Crystal & Case & Method & Adsorbate net charge from Bader charge analysis [e] & Work function change upon adsorption, ΔΦ [eV] & Highest unscaled harmonic adsorbate frequency ω_max [1/cm] \\
\hline
NH3 on Ir(111) with 2.9 preadsorbed CH2CHCH2 per nm² & cell cross-section 1.03 nm^2 & rev-vdW-DF2 & 0.19 & -0.26 & 3423 \\